DFT results

[ωB97M-V//ωB97X-D3(BJ)] gas-phase dissociation Hacac → CH3C(CH)OH + CH3CO, parent molecule: acetylacetone (enol) (remark: not checked against measurements): bond dissociation energy at 0 K = 4.74 eV
[ωB97M-V//ωB97X-D3(BJ)] removal of one iodine atom from an isolated MgI(OH) molecule to leave Mg(OH) (remark: not checked against measurements): bond dissociation energy at 0 K = 3.46 eV